4H-silicon carbide, chlorine–silicon defect pair (Cl_C–Si_C), 4H polytype, charge +2, spin 1/2, on the hexagonal site of C and the quasi-cubic site of C, about Cs symmetry, nucleus: Si with 4 C at 1.88 to 1.92 Å and 1 Si at 2.62 Å, 2.62 Å from the atom with the most spin
functional: HSE
site spin magnetisation (Voronoi-cell integration): 0.057 electrons
site-projected net spin of p character (PAW sphere): 0.001 electrons
d-orbital spin population in the atom's PAW sphere: 0.016 electrons

monoclinic HfO2 in P21/c, S on O's site next to Sr on Hf's site, charge -1, spin 1/2, on the O site with 3 Hf at a mean 2.08 Å, about C1 symmetry, nucleus: Hf with 7 O at 2.06 to 2.25 Å and 1 S at 2.73 Å, 2.73 Å from the atom with the most spin
functional: DD-PBE0 on HSE06 geometries
remark: this charge is never the stable one
site spin magnetisation (Voronoi-cell integration): -0.006 electrons

ordered Hf0.5Zr0.5O2 in Pc, No. 7, magnesium–tungsten defect pair (Mg_Hf–W_Hf), polar orthorhombic phase, Hf and Zr in alternate (001) planes, charge +1, spin 1/2, about C1 symmetry, nucleus: Hf with 7 O at 2.02 to 2.28 Å, 2.28 Å from the atom with the most spin
functional: DD-PBE0 on HSE06 geometries
site spin magnetisation (Voronoi-cell integration): -0.011 electrons

cubic yttria, chlorine replacing oxygen, charge -1, spin 1, about C1 symmetry, nucleus: Y with 6 O at 2.23 to 2.38 Å, 3.47 Å from the atom with the most spin
functional: HSE
site spin magnetisation (Voronoi-cell integration): 0.116 electrons
local s-channel spin population (PAW-sphere projection): 0.004 electrons
site-projected net spin of p character (PAW sphere): 0.018 electrons
d-orbital spin population in the atom's PAW sphere: 0.053 electrons
f-electron spin density integrated over the atomic PAW sphere: 0.004 electrons

zinc-blende SiGe in F-43m, Sn on Ge's site next to interstitial H, an ordered alloy, charge 0, spin 1/2, about C3v symmetry, nucleus: Si with 4 Ge at 2.40 to 2.41 Å and 1 H at 2.53 Å, 5.93 Å from the atom with the most spin, mean of 3 alike
functional: DD-PBE0 on HSE06 geometries
remark: this charge is never the stable one; sensitive to the k-mesh
site spin magnetisation (Voronoi-cell integration): 0.022 electrons

hafnon (hafnium orthosilicate), aluminum–yttrium defect pair (Al_Si–Y_Hf), charge -1, spin 1/2, about Cs symmetry, nucleus: Y with 8 O at 2.17 to 2.40 Å, part of the defect, 2.28 Å from the atom with the most spin
functional: PBEsol on HSE06 geometries
site spin magnetisation (Voronoi-cell integration): -0.004 electrons

wurtzite aluminum nitride, boron–yttrium defect pair (B_Al–Y_Al), charge +1, spin 1/2, about Cs symmetry, nucleus: Al with 4 N at 1.85 to 1.91 Å, 1.91 Å from the atom with the most spin, mean of 2 alike
functional: HSE
site spin magnetisation (Voronoi-cell integration): 0.000 electrons
local s-channel spin population (PAW-sphere projection): -0.003 electrons
site-projected net spin of p character (PAW sphere): -0.004 electrons
d-orbital spin population in the atom's PAW sphere: 0.005 electrons

hexagonal lanthana in P-3m1, No. 164, antimony replacing lanthanum, charge -1, spin 1/2, about Cs symmetry, nucleus: La with 7 O at 2.34 to 2.77 Å, 4.03 Å from the atom with the most spin, mean of 2 alike
functional: r2SCAN on HSE06 geometries
remark: this charge is never the stable one
site spin magnetisation (Voronoi-cell integration): 0.009 electrons

monoclinic zirconium dioxide, chlorine–yttrium defect pair (Cl_O–Y_Zr), charge -1, spin 1/2, on the O site with 3 Zr at a mean 2.09 Å, about C1 symmetry, nucleus: Cl with 2 Zr at 2.44 to 2.46 Å, 3 O at 2.62 to 2.75 Å and 1 Y at 2.67 Å, part of the defect, 2.46 Å from the atom with the most spin
functional: DD-PBE0 on HSE06 geometries
site spin magnetisation (Voronoi-cell integration): 0.014 electrons

diamond cubic silicon, indium–nickel defect pair (In_Si–Ni_i), charge 0, spin 1/2, about Cs symmetry, nucleus: Ni with 5 Si at 2.27 to 2.37 Å and 1 In at 2.53 Å, part of the defect and with the most spin
functional: DD-PBE0 on HSE06 geometries
site spin magnetisation (Voronoi-cell integration): 0.239 electrons

β-silicon nitride in P63/m, No. 176, iridium interstitial defect, charge -2, spin 1/2, about C3h symmetry, nucleus: Ir with 3 Si at 2.45 Å and 3 N at 2.57 Å, part of the defect and with the most spin
functional: PBEsol on HSE06 geometries
remark: this charge is never the stable one
site spin magnetisation (Voronoi-cell integration): 0.355 electrons

zinc-blende GaP in F-43m, Si on Ga's site next to a vacancy of Ga, charge 0, spin 1, about Cs symmetry, nucleus: P with 3 Ga at 2.33 to 2.35 Å, 3.59 Å from the atom with the most spin
functional: HSE
site spin magnetisation (Voronoi-cell integration): 0.153 electrons
local s-channel spin population (PAW-sphere projection): 0.018 electrons
site-projected net spin of p character (PAW sphere): 0.079 electrons
d-orbital spin population in the atom's PAW sphere: 0.001 electrons

α-Al2O3 in R-3c, interstitial Co, charge +2, spin 3/2, about Ci symmetry, nucleus: Al with 6 O at 1.83 to 2.01 Å, 3.69 Å from the atom with the most spin, mean of 2 alike
functional: PBEsol on HSE06 geometries
site spin magnetisation (Voronoi-cell integration): 0.003 electrons